Simulation summary

| Formula | Symmetry | Case | Method | Remark | Result | experimental value |
|---|---|---|---|---|---|---|
| (11-20)-oriented rhombohedral MgPbF6 surface | R-3, No. 148 | 13.3 Å thin film | DFT-r2SCAN | - | computed band gap Eg 3.26 eV | - |
| orthorhombic SrLaAuSTe2 | Cmcm, No. 63 | - | DFT-r2SCAN | - | directional harmonic mean hole mass ⟨1/mh*⟩⁻¹ 0.405 m_0 | - |
| (100)-oriented orthorhombic Cs2HgClBr3 surface | Immm, No. 71 | 10.9 Å thin film | DFT-HSE06 | - | electron affinity χ 3.51 eV | - |
| Ba2As | Fm-3m | neutral As vacancy, 24-atom cell | DFT-PBEsol | - | density of states N(E) averaged over approximately EF ± 0.4 eV 0.930 states/eV per atom | - |
| Sr3Cu4As4 | P-3m1 | neutral As vacancy (3-fold site), 33-atom cell | DFT-HSE06 | - | density of states N(E) averaged over approximately EF ± 0.4 eV 0.313 states/eV per atom | - |
| Zr3SiS8 | P-3m1 | - | DFT (LDA) | doubtful: it includes the strain energy of another functional's geometry | mixing energy relative to SiS2 and ZrS2 in the P-3m1 structure 90.70 meV atom⁻¹ | - |
| In6N2P3Sb | Pm | S substituting for P (site 2 of 3), 1 in 6 | PET-OMat-S (machine-learned potential) | - | substitutional energy -0.74 eV | - |
| tetragonal Y2Ru3PtSi4 | P-4m2, No. 115 | neutral Ru-site vacancy (site 1 of 3), 30-atom host supercell, chemical potentials taken from the elemental phases | r2SCAN-L | doubtful: it includes the strain energy of another functional's geometry | energy of formation 2.19 eV | - |
| (100)-oriented orthorhombic LiSrBi surface | Pnma, No. 62 | 16.2 Å thin film | DFT-HSE06 | doubtful: the cells may differ in a second way, such as a distortion that only some of them made, so their differences needn't come from the stated change | computed lowest direct band-gap energy E_dir 0.923 eV | - |
| trigonal ZrOsAs | P31m, No. 157 | - | DFT-r2SCAN | - | unit cell dimension a 6.573 Å; lattice constant c 3.977 Å | - |
| Sc6Zn5Sn | Cmmm | - | HSEsol | - | density of states N(E) averaged over approximately EF ± 0.4 eV 0.495 states/eV per atom | - |
| FeNi2 | I4/mmm | - | DFT-PBEsol | - | density of states N(E) averaged over approximately EF ± 0.2 eV 0.815 states/eV per atom; mean carrier speed at the Fermi energy 3.648 10⁵ m/s; spin polarization P close to the Fermi level -52.17 %; largest local spin magnetic moment μ_spin 2.570 Bohr magnetons | - |
| monoclinic CdSbI | P21/m, No. 11 | two-dimensional structure, 2 monolayers | rVV10 | - | cleaving energy 0.27 J m⁻² | - |
| CdPo | F-43m | neutral Cd interstitial, 32-atom cell, Cd-rich | r2SCAN+rVV10 | - | energy of formation 1.57 eV | - |
| (11-20)-oriented trigonal BaInTeO6 surface | P312, No. 149 | 10.9 Å thin film | HISS | doubtful: it includes the strain energy of another functional's geometry | surface energy γ 0.92 J m⁻² | - |
| trigonal K2BaTa3O9 | P-3m1, No. 164 | neutral K-site vacancy, simulation box of 30 atoms | rVV10 | - | density of states N(E) averaged over approximately EF ± 0.4 eV 0.124 states/eV per atom | - |
| hexagonal ScAu5 | P-62m, No. 189 | - | DFT-PBEsol | - | density of states N(E) averaged over approximately EF ± 0.2 eV 0.499 states/eV per atom; GH 38.31 GPa; VRH Young's modulus 106.1 GPa; stiffness matrix element C11 219.0 GPa; stiffness matrix element C12 144.5 GPa; stiffness matrix element C13 109.4 GPa | - |
| cubic Mn3Ir | Fm-3m, No. 225 | - | DFT-PBEsol | doubtful | density of states N(E) averaged over approximately EF ± 0.4 eV 0.951 states/eV per atom; spin polarization P close to the Fermi level 56.96 %; largest local spin magnetic moment μ_spin 2.927 Bohr magnetons | Mn3Ir (phase not stated): ordered moment 2.6 μB (for Mn) |
| Mn3FeAl4 | P4/mmm | neutral Mn vacancy (next to 8 Al and 6 Mn), 32-atom cell | vdW-DF-cx | - | density of states N(E) averaged over approximately EF ± 0.4 eV 0.876 states/eV per atom; spin polarization P close to the Fermi level -41.71 %; net spin magnetization integrated over the cell 22.95 Bohr magnetons; largest local spin magnetic moment μ_spin 2.160 Bohr magnetons | - |
| (010)-oriented monoclinic Y6BiSe5 surface | C2/m, No. 12 | 12.3 Å thin film | DFT-HSE06 | - | work function Φ 2.68 eV | - |
| rhombohedral ordered BaSi0.25Ge1.75 | R3, No. 146 | - | DFT-r2SCAN | - | electron band mass 0.42 m_0 | - |
| Cs2Rb2AgAuP2 | C2 | - | DFT-HSE06 | - | average volume per atom 33.8 Å^3/atom | - |
| monoclinic Ga7P4AsSb2 | Cm, No. 8 | - | r2SCAN+SOC | - | computed maximum bandgap in the neighbourhood of the Fermi energy 0.768 eV; computed energy of the lowest unoccupied state relative to the highest occupied state 0.768 eV | - |
| magnetite (Fe3O4) | Fd-3m | Pb substituting for Fe (4-fold site), 4.17% Pb | DFT-r2SCAN | - | density of states N(E) averaged over approximately EF ± 0.4 eV 0.498 states/eV per atom; spin polarization P close to the Fermi level -98.65 %; net spin magnetization integrated over the cell 108 Bohr magnetons; largest local spin magnetic moment μ_spin 3.956 Bohr magnetons | - |
| tetragonal Ca2Cu4GaSi3 | P-4m2, No. 115 | neutral Cu-site vacancy (site 3 of 3), simulation box of 30 atoms | DFT-PBEsol | - | density of states N(E) averaged over approximately EF ± 0.4 eV 0.395 states/eV per atom | - |
| Y2Si2O7 | P21/m | W substituting for Y, 1 in 8 | DFT-r2SCAN | - | net spin magnetization integrated over the cell 3 Bohr magnetons | - |
| alpha-Zn2SiO4 | - | Mg substitutional on Zn (site 2 of 2), 1-in-12 replacement | SevenNet-0 (machine-learned potential) | - | substitutional energy -2.66 eV | - |
| orthorhombic CoCrP2 | Pmc21, No. 26 | - | r2SCAN+rVV10 | - | average volume per atom 11.8 Å^3/atom | - |
| monoclinic Na4MgSi2Se6 | C2, No. 5 | - | DFT-HSE06 | - | E_f -1.08 eV atom⁻¹ | - |
| monoclinic AgGaSe2O8 | C2/m, No. 12 | neutral Ga-site vacancy, simulation box of 48 atoms | r2SCAN+D3(BJ)-ATM | - | net spin magnetization integrated over the cell 3 Bohr magnetons; largest local spin magnetic moment μ_spin 0.421 Bohr magnetons | - |
| ZnGa5O8 | I-4m2 | neutral Zn-on-Ga antisite (4-fold site), 28-atom cell | DFT-r2SCAN | - | mean outward NN displacement Δr around the defect 0.044 Å; maximum host-atom displacement 0.048 Å | - |
| monoclinic Ba5SrS5O | Cm, No. 8 | - | DFT-r2SCAN | - | directional harmonic mean hole mass ⟨1/mh*⟩⁻¹ 0.668 m_0; mixing energy relative to Ba5SrO6 and Ba5SrS6 in the C2/m structure 61.36 meV atom⁻¹ | - |